Calculations on the band of the Hf-N stretch of N bonded to two C and Hf (mixed with the rock of CH3 bonded to N; symmetric N-C stretch of CH3 bonded to N; the higher in wavenumber of 2 such; one mode per cell) at the reacting site before the step O-H* + O-Hf(C5H5)(NMe2)2* → (O)2Hf(C5H5)(NMe2)* + HNMe2 (earlier: HfCp(NMe2)3 binds at O-H and loses NMe2 as HNMe2) on amorphous SiO2 with 4.1 OH per nm² (1.5 nm² cell) with rev-vdW-DF2 (remark: such values missed their lab check in r2SCAN+rVV10; one small patch, and a learned potential made the glass) yield a harmonic frequency ω of 534 1/cm.